Calculated properties

Task: estimate the HSE06 result for BeCo2Si [P4/mmm].
Answer: θ_D from elastic constants 742.3 K

Q: What does r²SCAN give for quaternary Heusler MnRhCoSn?
A: The θ_D from elastic constants is 380.6 K.

Q: What does r²SCAN give for La4InGa3O12 [P-1]?
A: The θ_D from elastic constants is 475.3 K.

Q: What does vdW-DF-C09 give for Ru2CuAl [P4/mmm]?
A: The θ_D from elastic constants is 491.1 K.

Q: What does PBEsol give for Zr5Bi [Cmmm]?
A: The θ_D from elastic constants is 208.3 K.

Task: estimate the PBEsol result for Ta2Nb2Ir5 [Immm].
Answer: θ_D from elastic constants 336.2 K

Q: What does MACE-MPA-0 (machine-learned potential) give for MnPd4Ag [P-1]?
A: The θ_D from elastic constants is 281.4 K.

Q: What does PBEsol give for Mg2HgS2Te [Imm2] (on the lattice of Cd2HgS2Te)?
A: The θ_D from elastic constants is 212.3 K.

Task: estimate the r²SCAN result for GaAl2P3 [P3m1].
Answer: θ_D from elastic constants 518.5 K

Task: estimate the PBEsol result for AlSnO3 [P-31m].
Answer: θ_D from elastic constants 438.4 K

Task: estimate the MACE-MPA-0 (machine-learned potential) result for AgAuIn4 [Ama2].
Answer: θ_D from elastic constants 106.0 K

Q: What does PBEsol give for niobium monoboride [Pnma]?
A: The θ_D from elastic constants is 768.1 K.
As measured, NbB (Cmcm) has a Debye temperature of 566 K (calorimetric, traces of Nb3B2, low-temperature specific heat).